Computed values

Be2CuGaTe4 (space group I-42m) / HSE06 / formation energy: -0.44 eV atom⁻¹
PdMnSb$_{4}$ (space group P2/m), UUDD spin arrangement / GGA-PBEsol / unit-cell edge length a: 5.807 Å / b: 3.347 Å / length of lattice vector c: 6.622 Å / D$_{calc}$: 8.366 g/cm3 / average nearest-neighbour interatomic distance: 2.580 Å
AlNiTlF$_{6}$ (space group P312), biaxial ε$_{∥}$ = +2.4%, (0001) plane / r²SCAN / net magnetic moment μ: 0.22 μB per atom
CuSbF$_{6}$ (space group R-3) / GGA-PBEsol / D(E) averaged from about 0.4 eV below to about 0.4 eV above E$_{F}$: 0.342 states/eV per atom / spin polarisation near the Fermi level: -19.06 % / highest spin moment of any atom: 0.108 μB
C$_{14}$H$_{8}$S$_{6}$ (space group P2$_{1}$/c) / r2SCAN+D3(BJ) / effective mass of electrons: 2.39 m₀
AgC$_{5}$N$_{6}$H$_{3}$ (space group P2$_{1}$/c), uniaxial [001] strain of +1.2% / DD-r2SCANH / calculated minimum vertical band gap: 4.360 eV
TaSb$_{2}$BiO$_{10}$ (space group Cm), pressure: 8 GPa / SevenNet-0 (machine-learned potential) / cell volume per atom: 13.4 Å³ per atom
Tl$_{2}$K$_{3}$Br$_{5}$ (space group I4/mmm) / evGW@r2SCAN / calculated band gap E$_{g}$: 4.92 eV